Simulation summary

With HSE, we obtain for C on Al's site next to C on O's site in α-Al2O3 (space group R-3c) (remark: C_Al–C_O(+5) may not be converged; the host may rearrange around C_Al–C_O(+4); the host may rearrange around C_Al–C_O(+5); a level of C_Al–C_O may be missing) a (4+/5+) charge transition level above the VBM of 1.23 eV and a (4+/5+) charge transition level below the CBM of 6.88 eV. Calculations on a neutral carbon monovacancy in BaCu(CO3)F2 (space group Pbcm, no. 57) (C-rich chemical potentials) with r²SCAN yield a formation enthalpy of 6.53 eV. With HSE, we obtain for the (001) surface of Al2SeO6 (space group Pnnm) (ending in half a plane of SeO2 over 2 O, from the bulk band edges) an E_vac − E_CBM of 4.58 eV. Calculations on the (311) surface of rock-salt AgCl (space group Fm-3m) (ending in half a plane of Cl over Ag, from the bulk band edges) with HSE yield an IP of 6.67 eV. Experiment gives AgCl (Fm-3m) an ionisation energy of 7.55 eV (UPS). Calculations on As at infinite dilution in Ti5Si (space group R32, no. 155) with r²SCAN (remark: it replaces Si) yield a dissolution energy at saturation of 0.55 eV and a volume difference relative to the pure host of 1.0 Å³ per solute atom. Calculations on vacancy-mediated chlorine self-diffusion in rock-salt RbCl (q = +1) with r²SCAN yield a single-hop diffusion barrier at the shortest hop distance of 4.68 Å of 0.63 eV. Calculations on a neutral magnesium monovacancy in MgCdTe2 (space group R3m, no. 160) (Mg-rich chemical potentials) with r²SCAN+rVV10 yield a formation enthalpy of 4.25 eV. With r²SCAN, we obtain for the (100) surface of bcc Cs (Cs-terminated, with Cs beneath) an azimuthally averaged tensile surface stress of 0.1 N/m. With r²SCAN+rVV10, we obtain for the (0001) surface of RbYTe2 (space group P63/mmc) (ending in half a plane of Rb over Te) (remark: The ionisation energy lies outside the usual range, so it may be wrong) a surface formation energy of 0.50 J/m2. With r²SCAN, we obtain for the (110) surface of Au2HfIn (space group Fm-3m) (ending in Au2HfIn over Au2HfIn) a work function of 4.61 eV. Calculations on the (111) surface of MgCu2-type YNi2 (Ni-terminated, with Y beneath and, on the other side, Y-terminated, with 3 Ni beneath) with r²SCAN yield an averaged surface energy E_surf of 1.71 J/m2 and an average isotropic surface stress (positive = tensile) of 3.4 N/m. With r²SCAN, we obtain for the (100) surface of Cu2ZnSiSe2S2 (space group C2) (ending in half a plane of Cu over SeS) an azimuthally averaged tensile surface stress of -0.2 N/m.